crystal & symmetry & functional & remark & result \\
\hline
Ti2NiPd & Pm & DFT-r2SCAN & - & stiffness matrix element C44 58.1 GPa; stiffness matrix element C55 30.3 GPa; stiffness matrix element C66 64.6 GPa; stiffness matrix element C15 15.5 GPa; stiffness matrix element C25 -7.7 GPa; stiffness matrix element C35 16.8 GPa \\
Fe2Rh5Ir & I4/mmm & DFT-r2SCAN & - & stiffness matrix element C11 460 GPa; stiffness matrix element C12 105 GPa; stiffness matrix element C13 198 GPa; stiffness matrix element C33 376 GPa; stiffness matrix element C44 173 GPa; stiffness matrix element C66 83.7 GPa \\
Zr4Cu2S & C2/m & DFT-r2SCAN & - & stiffness matrix element C46 4.8 GPa \\
C4H18B12 & C2/c & r2SCAN+rVV10 & - & stiffness matrix element C46 -1.6 GPa \\
YNi6Ga6 & Immm & DFT-r2SCAN & - & stiffness matrix element C11 241 GPa; stiffness matrix element C12 95.0 GPa; stiffness matrix element C13 89.9 GPa; stiffness matrix element C22 311 GPa; stiffness matrix element C23 90.7 GPa; stiffness matrix element C33 253 GPa \\
InSiP3 & Pnma & DFT-r2SCAN & - & stiffness matrix element C11 160 GPa; stiffness matrix element C12 44.8 GPa; stiffness matrix element C13 50.9 GPa; stiffness matrix element C22 183 GPa; stiffness matrix element C23 36.1 GPa; stiffness matrix element C33 99.9 GPa \\
Sr2PtZn3 & Fmmm & DFT-r2SCAN & - & stiffness matrix element C11 52.6 GPa; stiffness matrix element C12 33.2 GPa; stiffness matrix element C13 32.3 GPa; stiffness matrix element C22 87.3 GPa; stiffness matrix element C23 49.0 GPa; stiffness matrix element C33 87.0 GPa \\
NiPd3 & Pnnm & DFT-r2SCAN & - & stiffness matrix element C11 273 GPa; stiffness matrix element C12 117 GPa; stiffness matrix element C13 142 GPa; stiffness matrix element C22 292 GPa; stiffness matrix element C23 128 GPa; stiffness matrix element C33 271 GPa \\
Cu2Au3 & Immm & DFT-r2SCAN & - & stiffness matrix element C11 186 GPa; stiffness matrix element C12 151 GPa; stiffness matrix element C13 141 GPa; stiffness matrix element C22 156 GPa; stiffness matrix element C23 146 GPa; stiffness matrix element C33 174 GPa \\
Ruddlesden–Popper La2Ag2Ti3O10 & - & DFT-r2SCAN & elastically unstable & stiffness matrix element C11 287 GPa; stiffness matrix element C12 82.7 GPa; stiffness matrix element C13 103 GPa; stiffness matrix element C33 154 GPa; stiffness matrix element C44 -5.7 GPa; stiffness matrix element C66 88.0 GPa \\
Ba2BiV3O11 & P21/c & DFT-r2SCAN & - & stiffness matrix element C44 24.6 GPa; stiffness matrix element C55 11.9 GPa; stiffness matrix element C66 24.1 GPa; stiffness matrix element C15 0.3 GPa; stiffness matrix element C25 0.2 GPa; stiffness matrix element C35 0.6 GPa \\
Cs2Li14Pb3O14 & Immm & DFT-r2SCAN & - & stiffness matrix element C44 43.9 GPa; stiffness matrix element C55 58.2 GPa; stiffness matrix element C66 42.3 GPa \\
La3Pd4Si2 & C2/m & DFT-r2SCAN & - & stiffness matrix element C44 19.8 GPa; stiffness matrix element C55 33.4 GPa; stiffness matrix element C66 14.3 GPa; stiffness matrix element C15 -10.1 GPa; stiffness matrix element C25 -18.2 GPa; stiffness matrix element C35 -7.9 GPa \\
LaAgSi & P63mc & DFT-r2SCAN & - & stiffness matrix element C11 162 GPa; stiffness matrix element C12 55.1 GPa; stiffness matrix element C13 50.7 GPa; stiffness matrix element C33 99.4 GPa; stiffness matrix element C44 43.5 GPa \\
α-iron disilicide & - & DFT-r2SCAN & - & stiffness matrix element C11 345 GPa; stiffness matrix element C12 88.5 GPa; stiffness matrix element C13 110 GPa; stiffness matrix element C33 495 GPa; stiffness matrix element C44 139 GPa; stiffness matrix element C66 137 GPa \\
CaLa5Se8 & I-4 & r2SCAN+rVV10 & - & stiffness matrix element C16 2.1 GPa \\
PtSeS & C2/m & r2SCAN+rVV10 & - & stiffness matrix element C46 -5.5 GPa \\
La2RhSn8 & P4/mmm & DFT-r2SCAN & - & stiffness matrix element C11 110 GPa; stiffness matrix element C12 47.4 GPa; stiffness matrix element C13 47.4 GPa; stiffness matrix element C33 110 GPa; stiffness matrix element C44 35.0 GPa; stiffness matrix element C66 41.0 GPa \\
Pr2SbO5F & P21/c & DFT-r2SCAN & - & stiffness matrix element C11 241 GPa; stiffness matrix element C12 110 GPa; stiffness matrix element C13 89.6 GPa; stiffness matrix element C22 225 GPa; stiffness matrix element C23 114 GPa; stiffness matrix element C33 302 GPa \\
Sc4Co3Ga & P4/mmm & DFT-r2SCAN & - & stiffness matrix element C11 178 GPa; stiffness matrix element C12 51.6 GPa; stiffness matrix element C13 56.0 GPa; stiffness matrix element C33 171 GPa; stiffness matrix element C44 68.2 GPa; stiffness matrix element C66 67.1 GPa \\
ScTiRh6 & P4/mmm & DFT-r2SCAN & - & stiffness matrix element C11 323 GPa; stiffness matrix element C12 177 GPa; stiffness matrix element C13 175 GPa; stiffness matrix element C33 320 GPa; stiffness matrix element C44 144 GPa; stiffness matrix element C66 151 GPa \\
kieserite-type ZnSeO4·H2O & - & DFT-r2SCAN & - & stiffness matrix element C11 121 GPa; stiffness matrix element C12 58.3 GPa; stiffness matrix element C13 31.4 GPa; stiffness matrix element C22 84.2 GPa; stiffness matrix element C23 31.0 GPa; stiffness matrix element C33 80.5 GPa \\
AgCo(SeO4)2 & C2/m & r2SCAN+U & elastically unstable & stiffness matrix element C46 37.9 GPa \\
HfRhAu2 & Pmmn & DFT-r2SCAN & - & stiffness matrix element C11 304 GPa; stiffness matrix element C12 129 GPa; stiffness matrix element C13 133 GPa; stiffness matrix element C22 335 GPa; stiffness matrix element C23 137 GPa; stiffness matrix element C33 279 GPa \\